crystal & symmetry & system & method & remark & result \\
\hline
GaInSe₃ & C2/m & two-dimensional crystal, 1 layer & rVV10 & - & electron affinity (EA) 5.21 eV \\
Ba₂S₃SeTi (010) surface & Immm & 12.2 Å film & SG4 & - & electron affinity (EA) 4.13 eV \\
As₂Ni₄SbSr & P4/mmm & neutral interstitial Sr, 32-atom cell, from the pure elements & hybrid DFT (HSE06) & doubtful: it includes the strain energy of another functional's geometry & formation enthalpy 2.19 eV \\
M-GdO₄Ta (010) surface & - & 16.5 Å film & hybrid DFT (HSE06) & - & largest local spin magnetic moment μ_spin 6.936 μB \\
Hf₂S₄Se₂Zr & P3m1 & I dopant on a Se site (next to 3 Hf), 1 in 8 & HSE06+D3(BJ) & - & calculated largest energy gap near the Fermi level 0.843 eV; calculated HOMO-LUMO gap 0.000 eV \\
Hf2SSe3 & Pmn21 & sheet, 3 layers & rVV10 & doubtful & electron affinity (EA) 5.14 eV \\
BiGe₂S₂SbTe₃ & Cm & - & MGGAC & - & calculated bandgap energy 0.68 eV \\
Fe₄Mn₃ (001) surface & I4/mmm & 9.8 Å film & r2SCAN+rVV10 & doubtful: it includes the strain energy of another functional's geometry & E_surf 1.26 J/m^2 \\